Calculated properties

## underdense amorphous InGaZnO4 of density 5.24 g/cm³, O atom (bonded to 3 In and 1 Zn; 3.22 Å from the defect) at an O vacancy holding one H (charge +1; as H on metal; the missing O was bonded to 2 In and 1 Ga; nearest metals Ga at 1.8 Å, In at 2.3 Å, In at 2.4 Å, Ga at 3.3 Å and In at 3.4 Å)
LAK on r2SCAN geometries results
remark: such values missed their lab check; a learned potential made the glass; the sign means little, as η is near 1
C_Q (e²qQ/h) of ¹⁷O: -2.28 MHz